Computed values

crystal  space group  method  result
SmBiV2W2O12  Pc  r²SCAN+U  r2SCAN+U BTE phonon MFP at 50% thermal conductivity accumulation at 300 K 52.0 nm; four-phonon scattering fraction for heat-carrying modes at 300 K from the Boltzmann transport equation with r2SCAN+U 6.7 %
stranskiite (CuZn2(AsO4)2)  -  r²SCAN+U  r2SCAN+U BTE phonon MFP at 50% thermal conductivity accumulation at 300 K 35.0 nm; four-phonon scattering fraction for heat-carrying modes at 300 K from the Boltzmann transport equation with r2SCAN+U 8.2 %
Nd3Ni2TaO9  P21/c  r²SCAN+U  r2SCAN+U BTE phonon MFP at 50% thermal conductivity accumulation at 300 K 37.5 nm; four-phonon scattering fraction for heat-carrying modes at 300 K from the Boltzmann transport equation with r2SCAN+U 3.8 %
Cu2NiO2  C2/c  r²SCAN+U  r2SCAN+U BTE phonon MFP at 50% thermal conductivity accumulation at 300 K 15.1 nm; four-phonon scattering fraction for heat-carrying modes at 300 K from the Boltzmann transport equation with r2SCAN+U 16.5 %
Mg2NiO3  C2/m  r²SCAN+U  r2SCAN+U BTE phonon MFP at 50% thermal conductivity accumulation at 300 K 87.4 nm; four-phonon scattering fraction for heat-carrying modes at 300 K from the Boltzmann transport equation with r2SCAN+U 5.2 %
BaCuO2(O2)  P-1  r²SCAN+U  r2SCAN+U BTE phonon MFP at 50% thermal conductivity accumulation at 300 K 22.7 nm; four-phonon scattering fraction for heat-carrying modes at 300 K from the Boltzmann transport equation with r2SCAN+U 11.9 %; normalised phonon thermal conductivity κ_ph/κ_ph,bulk at grain size d = 50 nm and T = 300 K (r2SCAN+U) 66 %
Zn2NiSeO6  C2/c  r²SCAN+U  r2SCAN+U BTE phonon MFP at 50% thermal conductivity accumulation at 300 K 124.5 nm; four-phonon scattering fraction for heat-carrying modes at 300 K from the Boltzmann transport equation with r2SCAN+U 5.6 %
MgMnTi2O6  R3  r²SCAN+U  r2SCAN+U BTE phonon MFP at 50% thermal conductivity accumulation at 300 K 56.8 nm; four-phonon scattering fraction for heat-carrying modes at 300 K from the Boltzmann transport equation with r2SCAN+U 4.8 %; κ_lat/α_linear (300 K, r2SCAN+U) 1.02 MW/m
Fe3Ge2O8  P21/c  r²SCAN+U  r2SCAN+U BTE phonon MFP at 50% thermal conductivity accumulation at 300 K 70.4 nm; four-phonon scattering fraction for heat-carrying modes at 300 K from the Boltzmann transport equation with r2SCAN+U 3.2 %
Cu2NiO3  Pmmn  r²SCAN+U  r2SCAN+U BTE phonon MFP at 50% thermal conductivity accumulation at 300 K 107.4 nm; four-phonon scattering fraction for heat-carrying modes at 300 K from the Boltzmann transport equation with r2SCAN+U 6.9 %; Δκ_lat/κ_lat on full isotopic enrichment of every element (r2SCAN+U, 300 K) 1.9 %
MgNiO2  P4/nmm  r²SCAN+U  r2SCAN+U BTE phonon MFP at 50% thermal conductivity accumulation at 300 K 123.7 nm; four-phonon scattering fraction for heat-carrying modes at 300 K from the Boltzmann transport equation with r2SCAN+U 5.5 %
gaudefroyite (Ca4Mn3O3(BO3)3(CO3))  -  r²SCAN+U  r2SCAN+U BTE phonon MFP at 50% thermal conductivity accumulation at 300 K 28.1 nm; four-phonon scattering fraction for heat-carrying modes at 300 K from the Boltzmann transport equation with r2SCAN+U 11.7 %
MgNiTiO(PO4)2  Pnma  r²SCAN+U  r2SCAN+U BTE phonon MFP at 50% thermal conductivity accumulation at 300 K 6.1 nm; four-phonon scattering fraction for heat-carrying modes at 300 K from the Boltzmann transport equation with r2SCAN+U 18.1 %
MnAl2O4  Pnma  r²SCAN+U  r2SCAN+U BTE phonon MFP at 50% thermal conductivity accumulation at 300 K 27.7 nm; four-phonon scattering fraction for heat-carrying modes at 300 K from the Boltzmann transport equation with r2SCAN+U 5.6 %
Tm2Cu(SO4)2(TeO3)2  P-1  r²SCAN+U  r2SCAN+U BTE phonon MFP at 50% thermal conductivity accumulation at 300 K 16.9 nm; four-phonon scattering fraction for heat-carrying modes at 300 K from the Boltzmann transport equation with r2SCAN+U 14.9 %